When the reaction Ni(EtCp)2* → Ni(cyclo[C(CHCH3)CHCHCHCH])(EtCp)* + H* on Al-terminated NiAl(100) is calculated with harmonic transition-state theory on rev-vdW-DF2 (remark: this method missed its lab check on barriers; a bond is so stretched that an adsorbate may be little more than its pieces), the base-10 logarithm of the per-site reverse rate constant in s⁻¹ at 300 °C and unit coverages is -21.4.
We ran harmonic transition-state theory on RPBE//rev-vdW-DF2 on scission of surface-bound SiICH2CHCH2 into surface-bound CH2CHCH2 and SiI on the Co/Si termination of CoSi2(110) and found that its base-10 logarithm of the per-site reverse rate constant in s⁻¹ at 300 °C and unit coverages is 2.7.